Computed values

crystal	space group	case	theory	remark	work function [eV]	measured
Rh2Co3Ni	P3m1	(11-20) surface plane, 6.4-Å-thick slab	HSE06	doubtful	4.43	-
half-Heusler YbPdBi	-	(110) surface plane, 11.7-Å-thick slab	BLYP	-	3.58	-
WRh3	Pm-3m	(111) surface plane, 11.0-Å-thick slab	HSE06	-	5.19	-
CaPtAl2	R3m	(11-20) surface, 10.8 Å film	HSE06	-	3.97	-
LaZrNi2Ge2	P-3m1	(11-20) surface, 8.3 Å film	r2SCAN+rVV10	-	3.96	-
PtCu2	-	(001) film, about 11 Å thick	HSEsol	-	5.39	-
Cs2IrClBr5	I4mm	(100) surface plane, 14.7-Å-thick slab	PBEsol	-	5.86	-
NbMoS2Se2	C2/m	sheet, 1 layer	LDA	doubtful	5.91	-
PdV2Te6	C2/m	ultrathin sheet, thickness 1 layer	r2SCAN+rVV10	-	5.06	-
AuAg3	C2/m	(010) surface plane, 8.6-Å-thick slab	SOGGA	-	4.38	-
Y2Ni2Ga	Immm	(010) surface plane, 10.6-Å-thick slab	r2SCAN+rVV10	-	3.85	-
Cu4Al	-	(110) surface slab, thickness ≈ 12 Å, indexed as {210} in the underlying cubic cell, Ni substituted for the outermost Cu	r2SCAN	-	4.42	-
AuCu2Zn	Pmm2	(110) surface plane, 6.5-Å-thick slab	PBEsol	-	4.88	-
IrGeSe	-	(001) surface slab, ~14 Å thick, indexed on the ordered crystal's axes	HISS	-	4.84	-
Ni	Fm-3m	(110) surface plane, 7.3-Å-thick slab	r2SCAN	-	4.17	work function 5.04 eV (fcc, single crystal, (110) face, photoemission)
La2SeSTe4	-	ultrathin sheet	r2SCAN	doubtful	4.96	-
Ni3P	Cmcm	(001) surface plane, 9.9-Å-thick slab	PBEsol	-	4.24	-
TaPtS2Se2	-	sheet	r2SCAN	doubtful	4.82	-
Mg2PdGa3	P63/mmc	(10-10) surface plane, 4.5-Å-thick slab	HSE06	doubtful	3.88	-
V4GeSiN2	P-6m2	(11-20) surface, 5.9 Å film	LDA	-	4.51	-
Au2SbTe	R-3m	(11-20) surface plane, 8.1-Å-thick slab	PBEsol	-	4.81	-
Ti3RuZn2	-	(101) film, about 9 Å thick ({310} on the underlying cubic axes)	r2SCAN	-	3.82	-
Sr2Ni3	Cmce	(110) surface, 4.5 Å film	r2SCAN+rVV10	-	2.12	-
NbRu3	P63/mmc	(0001) surface, 6.5 Å film	HSEsol	doubtful: the k-mesh, or the interpolation on it, may be too coarse	4.55	-